Calculated properties

With ωB97M-V//r2SCAN+rVV10, we obtain for the ligand transfer F* + SiCl4 → Cl* + SiFCl3, which hands Cl to a top Al atom (originally bonded to 6 F; already with 2 Cl in place of as many F) on α-AlF3(01-12) at its sixfold-coordinated site (A = 1.92 nm² per surface cell) (remark: not checked against measurements) an adsorption energy of the reactant in the initial state, negative when bound of -0.67 eV.

With r2SCAN+rVV10, we obtain for an N atom (in C2H10HfN3; bonded to 2 C and Hf; accepting an H bond from N) of the adsorbed product of the step N-Hf(NH2)(NMe2)2* + NH3 → N-Hf(NH2)2(NMe2)* + HNMe2 (earlier: Hf(NMe2)4 binds at N-H and loses NMe2 as HNMe2, then NH3 replaces the grafted group's NMe2 with NH2, releasing HNMe2) on β-Si3N4 (0001) with surface densities of 6.0 nm⁻² for NH2 and 6.0 nm⁻² for NH (0.67 nm⁻² coverage) (remark: the product may have lower forms) a N–C bond length of 1.45 Å, a N–Hf bond length of 2.06 Å, a d(H···A) of the H-bond accepted from N of 2.36 Å and a perpendicular height above the outermost heavy atom of the adsorbate-free substrate of 2.1 Å.

With r2SCAN on r2SCAN+rVV10 geometries, we obtain for a surface Mo atom (bonded to 10 Mo, and to Cl of the adsorbate; 0.1 Å above the adsorbate-free surface's top heavy atom; one of 3 alike) beside reacted ClF3 (split into Cl (on Mo) and 3 × F (on Mo)) on bare Mo(110) (coverage 0.89 per nm²) (remark: other products may be lower) an initial-state Bader charge of Mo (no core hole) of 0.16 e and a Bader charge on Mo in the core-hole state, including the charge of the hole of -0.27 e.

Calculations on the reaction MoCl5 → MoCl4* + Cl* at a full inhibitor layer of butyltrihydroxysilane (bound by Si(nBu)(OH)3 → SiC4H11O3* + ½ H2; 5.6 per nm²), less one molecule per cell, on bare TiN(100) (1.78 nm² cell, gas at 10 Pa) with transition-state theory on optB88-vdW//r2SCAN+rVV10 (remark: not checked against measurements; an unconfirmed saddle; the adsorbed precursor is ionized, so this holds only at about one per cell; with estimated vibrations) yield an Ea(from adsorbed state, 400 °C) in the Arrhenius rate law of 0.53 eV, a log10 of the rate constant from the adsorbed state in s⁻¹ at 400 °C of 6.8 and a log10 of forward reaction events per site per second at 400 °C, disregarding the reverse reaction of 3.9.

Calculations on gaseous ZrCpCl2 (name: dichloro(cyclopentadienyl)zirconium) with r2SCAN-D4//ωB97X-D3(BJ) (remark: not checked against measurements) yield an IP_vert of 6.95 eV, an adiabatic ionization potential of 6.89 eV and an EA_vert of 0.70 eV.

Calculations on the gas-phase dissociative electron attachment e⁻ + ZrOI2 → ZrI2 + O⁻ with r2SCAN-D4//ωB97X-D3(BJ) (remark: not checked against measurements) yield a thermochemical threshold Eth(0 K) of 6.12 eV.

Calculations on an O atom (bonded to 1 In and 2 Zn; 3.43 Å from the defect) at an O vacancy (charge +2; the missing O was bonded to 2 Ga and 1 Zn; nearest metals Ga at 2.1 Å, Zn at 2.4 Å, Zn at 3.1 Å, Ga at 3.2 Å and Zn at 3.5 Å) in amorphous InGaZnO_x (In/Ga/Zn molar ratio 1/1/2) with LAK on r2SCAN geometries (remark: such values missed their lab check; a learned potential made the glass) yield a ¹⁷O quadrupole coupling constant (C_Q) of 3.77 MHz.

With DFT-HSE06, we obtain for the Co_Zn defect in zincite (zinc oxide) (charge +1, spin 2, about Cs symmetry, nucleus: O with 1 Co at 1.86 Å and 3 Zn at 2.02 to 2.06 Å, 1.86 Å from the atom with the most spin) an isotropic hyperfine interaction with the oxygen-17 nucleus of -14.5 MHz, a ¹⁷O dipolar hyperfine coupling T (A∥ = a_iso + 2T) of -3.52 MHz, a quadrupolar coupling constant χ of oxygen-17 of -1.11 MHz, a ηQ of 0.63, a Voronoi atomic spin population ρ of 0.200 electrons and a s-projected spin magnetization within the atom's PAW sphere of 0.008 electrons.